Q: What does r2SCAN give for NaAlNb(PO4)3 in R3c?
A: The mean Bader basin volume (Na) is 9.5 Å³, the mean Bader basin volume (Al) is 3.2 Å³, the mean Bader basin volume (Nb) is 8.7 Å³, the mean Bader basin volume (P) is 2.8 Å³ and the mean Bader basin volume (O) is 16.2 Å³.

Q: What does r2SCAN give for tetragonal TiVMn2 in P4/mmm?
A: The mean Bader basin volume (Ti) is 10.6 Å³, the mean Bader basin volume (V) is 11.3 Å³ and the mean Bader basin volume (Mn) is 15.9 Å³.

Q: What does r2SCAN give for monoclinic La2YZrP4 in P2/m?
A: The mean Bader basin volume (La) is 21.7 Å³, the mean Bader basin volume (Y) is 15.0 Å³, the mean Bader basin volume (Zr) is 14.7 Å³ and the mean Bader basin volume (P) is 29.3 Å³.

Q: What does r2SCAN give for CaHfAu2 in P4/mmm?
A: The mean Bader basin volume (Ca) is 14.2 Å³, the mean Bader basin volume (Hf) is 13.7 Å³ and the mean Bader basin volume (Au) is 29.3 Å³.

Task: estimate the r2SCAN result for Ca2MnPt3 in R-3m.
Answer: mean Bader basin volume (Ca) 13.0 Å³, mean Bader basin volume (Mn) 13.2 Å³ and mean Bader basin volume (Pt) 24.4 Å³

Q: What does r2SCAN give for La2Ni4AgGe3 in P-4m2?
A: The mean Bader basin volume (La) is 20.7 Å³, the mean Bader basin volume (Ni) is 14.8 Å³, the mean Bader basin volume (Ag) is 18.3 Å³ and the mean Bader basin volume (Ge) is 18.5 Å³.

Task: estimate the r2SCAN result for NpCu4Al8 in I4/mmm.
Answer: mean Bader basin volume (Np) 21.8 Å³, mean Bader basin volume (Cu) 17.8 Å³ and mean Bader basin volume (Al) 12.8 Å³

Task: estimate the r2SCAN result for monoclinic Sc6SnGe2Se3 in C2/m.
Answer: mean Bader basin volume (Sc) 11.7 Å³, mean Bader basin volume (Sn) 35.0 Å³, mean Bader basin volume (Ge) 31.2 Å³ and mean Bader basin volume (Se) 30.6 Å³

Task: estimate the r2SCAN+rVV10 result for TlRhCl6 in C2.
Answer: mean Bader basin volume (Tl) 18.3 Å³, mean Bader basin volume (Rh) 12.9 Å³ and mean Bader basin volume (Cl) 28.0 Å³

Q: What does r2SCAN give for monoclinic Zr2Ti3Ge4 in P21/c?
A: The mean Bader basin volume (Zr) is 15.4 Å³, the mean Bader basin volume (Ti) is 11.1 Å³ and the mean Bader basin volume (Ge) is 22.3 Å³.

Q: What does r2SCAN give for Pb6Sb2O13 in Imm2?
A: The mean Bader basin volume (Pb) is 19.4 Å³, the mean Bader basin volume (Sb) is 9.1 Å³ and the mean Bader basin volume (O) is 13.8 Å³.

Task: estimate the r2SCAN+rVV10 result for orthorhombic Cs2AgTaS4 in Fddd.
Answer: mean Bader basin volume (Cs) 38.7 Å³, mean Bader basin volume (Ag) 22.1 Å³, mean Bader basin volume (Ta) 14.1 Å³ and mean Bader basin volume (S) 34.9 Å³